DFT results

Ca3Rh3Zn8 (space group No. 71) by r2SCAN -> formation energy -0.39 eV/atom
Li8FeO6 (space group P-1) by r2SCAN+U -> distance to the next valence band of its spin 0.05 eV
Cu3S2 (space group No. 113) by r2SCAN -> formation energy -0.27 eV/atom
SrPdPtGa5 (space group No. 44) by r2SCAN -> shear modulus 39.4 GPa, Young's modulus 102 GPa, Poisson ratio 0.29, density 8.13 g/cm³, hydrostatic bulk modulus 81.5 GPa, universal anisotropy index 0.17